DFT results

Crystal & Space group & Case & Functional & Remark & Binding energy Eb between the vacancy and the Ar interstitial (zero-point vibrations omitted, positive if binding is favourable) [eV] & Ar–vacancy binding energy (relative to interstitial Ar, positive for attraction, with r2SCAN ZPE correction) [eV] \\
\hline
iridium dioxide (IrO2) & P4_2/mnm, no. 136 & Ar at a vacancy trap on the O sublattice, Ar adjacent to 3 Ir and 6 O & r2SCAN+rVV10 on rescaled r2SCAN geometries & not checked against measurements & 4.19 & 4.20 \\